DFT results

According to r2SCAN+rVV10//rev-vdW-DF2, the reaction Mo(C2H5)F* → Mo(C2H5)* + F* on Mo(110) (remark: the same calculation in rev-vdW-DF2 missed its lab check) has an activation barrier from the adsorbed reactant of 0.70 eV.

At the RPBE//rev-vdW-DF2 level, AlH₂Cl* dissociation to AlHCl* + H* at the (0001) surface of ruthenium shows an activation barrier from the adsorbed reactant of 0.07 eV and an energy of the transition state relative to the gas-phase reactant of -2.87 eV.

According to optB88-vdW//rev-vdW-DF2, the reaction Rh(acac)3* → Rh(CH3C(O)CHC(CH2)O)(acac)2* + H* on Rh(111) precovered with 10.2 Si per nm² (1.57 nm² cell, acac: acetylacetonate) (remark: the same calculation in rev-vdW-DF2 missed its lab check on clean surfaces' barriers; the barrier may be too high, as the path starts above the reactants' lowest state; the surface itself rearranges) has an activation barrier from the adsorbed reactant of 1.11 eV, an energy of the transition state relative to the gas-phase reactant of -1.03 eV and an energy of the transition state less that on the clean surface, both relative to the gas of 0.99 eV.